Computed values

At the PBEsol on r²SCAN geometries level, Sb dissolved in AuAl2 (Fm-3m, cubic) (rich limits from the elemental reference phases or the onset of spontaneous vacancy formation, neglecting secondary compound phases) (remark: the same calculation in r2SCAN missed its lab check) shows an equilibrium activation energy for diffusion by the Al vacancy mechanism, relative to its most stable site (Au-rich limit) of 1.78 eV and an Al-rich equilibrium activation enthalpy of diffusion via V_Al, with its most stable site as the zero of energy of 3.00 eV.